First-principles data

Q: What does optB88-vdW give for rhombohedral Li2AuInCl6 in R3?
A: The average volume per atom is 22 A^3/atom.

Q: What does DFT-PBEsol give for WAgGa in P4/nmm?
A: The lowest zone-centre optic mode frequency (negative when imaginary) is 65.39 1/cm, the ρph(300 K) in the ab plane is 27.62 micro-ohm cm, the ρph(300 K) along c is 61.12 micro-ohm cm, the electron-phonon coupling strength λ is 0.260 and the electron mean free path λ (300 K) is 9.900 nm.

Q: What does HSE06+BSE give for orthorhombic SbTaO4 in Pnc2?
A: The ground-state direct-exciton binding energy is 0.517 eV, the excitation energy of the lowest-lying bright excitonic state is 3.615 eV and the index of refraction at 589 nm (excitons included) is 2.558.
Experiment gives SbTaO4 (stibiotantalite, Pna21) a refractive index of 2.374 (at 589 nm, least principal value).

Task: estimate the DFT-PBEsol result for orthorhombic Ga2Al2N3P in Pmm2.
Answer: average volume per atom 13 A^3/atom

Q: What does optB86b-vdW give for monoclinic Sc2Ge2S7 in C2/m?
A: The calculated lowest direct band-gap energy E_dir is 0.978 eV.

Task: estimate the DFT-r2SCAN result for MnIrTe in F-43m.
Answer: C12 109.6 GPa, C44 33.91 GPa, max. atomic spin moment ms 4.063 μB, Poisson's ratio from the Hill-averaged bulk and shear moduli 0.386, longitudinal wave velocity of the polycrystalline aggregate 4.005 km s⁻¹ and transverse sound velocity vt of the polycrystalline aggregate 1.724 km s⁻¹

Q: What does MS-PBEl give for trigonal Ti6N in P-31m (+1.5% biaxial strain in the (0001) plane, other dimensions held)?
A: The calculated band-gap energy is 0.0 eV.

Task: estimate the DFT-PBEsol result for tetragonal ScAgW2O8 in I-4m2 (at 7.5 GPa).
Answer: average volume per atom 13 A^3/atom

Task: estimate the rev-vdW-DF2 result for Cu2TeBr6 in R-3.
Answer: ΔHf -0.5 eV atom⁻¹

Task: estimate the DFT (LDA) result for trigonal AlGeP in P3m1 (remark: without LO-TO splitting).
Answer: maximum zone-center phonon frequency (no LO-TO splitting) 443 1/cm

Task: estimate the DFT-r2SCAN result for tetragonal TiNiGa in I4mm.
Answer: electron-phonon resistivity at 300 K 48 micro-ohm cm

Q: What does DFT-r2SCAN give for orthorhombic BaCdF4 in Cmc21 (remark: without LO-TO splitting)?
A: The maximum zone-center phonon frequency (no LO-TO splitting) is 431 1/cm.

Q: What does DFT-PBEsol give for orthorhombic YRhC2 in Amm2?
A: The longitudinal wave velocity of the polycrystalline aggregate is 6.278 km s⁻¹, the transverse sound velocity vt of the polycrystalline aggregate is 3.381 km s⁻¹ and the θD^el is 478.2 K.

Q: What does PET-OMat-S (machine-learned potential) give for cubic ZrAuAl in F-43m?
A: The average volume per atom is 21 A^3/atom.

Task: estimate the DFT-PBEsol result for triclinic Li2ScTlS2Se2 in P1.
Answer: transverse sound velocity vt of the polycrystalline aggregate 1.575 km s⁻¹ and θD^el 182.0 K

Task: estimate the DFT-PBEsol result for cubic Cd6Si2N in Fm-3m (remark: without LO-TO splitting).
Answer: maximum zone-center phonon frequency (no LO-TO splitting) 355 1/cm

Q: What does DFT (LDA) give for orthorhombic Mg6GaSn in Amm2?
A: The calculated band-gap energy is 0.0 eV.

Q: What does MS0 give for Ba4Ga4AlSi3 in I-42m (remark: doubtful: it includes the strain energy of another functional's geometry)?
A: The formation energy referenced to the P4/nmm phases of BaGaAl and BaGaSi is 8.242 meV atom⁻¹.

Q: What does DFT-PBEsol give for tetragonal LaAsO4 in I41/amd?
A: The ΔHf is -2.4 eV atom⁻¹.
Experimentally, LaAsO4 (P21/c) has a formation enthalpy of -1556.9 kJ/mol (298 K).

Task: estimate the PET-OMat-S (machine-learned potential) result for orthorhombic NaMgLa2 in Pmm2.
Answer: lowest zone-centre optic mode frequency (negative when imaginary) 61.59 1/cm

Task: estimate the PET-OMat-S (machine-learned potential) result for trigonal Ga2B4As3Sb3 in P3m1 (remark: without LO-TO splitting).
Answer: maximum zone-center phonon frequency (no LO-TO splitting) 636 1/cm

Task: estimate the DFT (LDA) result for tetragonal Li2Mg2SbAs in P4mm.
Answer: average volume per atom 21 A^3/atom

Q: What does DFT-r2SCAN give for ZrZn in Pm-3m (remark: doubtful)?
A: The average vF is 2.791 10⁵ m/s and the direction-averaged Drude plasma frequency is 1.857 eV.

Q: What does DFT-r2SCAN give for Y2ScMg in P4mm?
A: The mass density is 3.597 g cm⁻³, the average nearest-neighbor distance is 3.231 Å, the unit-cell parameter a is 3.614 Å, the unit-cell edge length c is 8.733 Å and the avg. NN distance at the Mg site (12 neighbors) is 3.340 Å.

Task: estimate the mBJ result for ZnIn2SnN4 in I-4 (on the lattice of ZnGa2SnN4).
Answer: calculated lowest direct band-gap energy E_dir 1.092 eV

Q: What does TASK give for AsFCl2 in Cm (at 6 GPa)?
A: The calculated band-gap energy is 3.5 eV.

Q: What does HISS give for hexagonal YNbN2 in P63/mmc (+4.5% biaxial strain in the (0001) plane)?
A: The average volume per atom is 13 A^3/atom.

Task: estimate the DFT-HSE06 result for orthorhombic NaPSSe2 in Immm.
Answer: calculated band-gap energy 2.0 eV

Task: estimate the DFT-r2SCAN result for tetragonal PtPdNi2Si2 in P4mm (-0.8% uniaxial strain along [001]).
Answer: average volume per atom 13 A^3/atom

Task: estimate the DFT-HSE06 result for tetragonal MgFePt2 in P4/mmm (+1% biaxial strain in the (001) plane).
Answer: average volume per atom 15 A^3/atom

Task: estimate the DFT-r2SCAN result for rhombohedral LuScB2O6 in R-3.
Answer: compression modulus 167 GPa

Q: What does DFT-PBEsol give for rhombohedral PbHg2ZnTe4 in R3m (remark: without LO-TO splitting)?
A: The maximum zone-center phonon frequency (no LO-TO splitting) is 168 1/cm.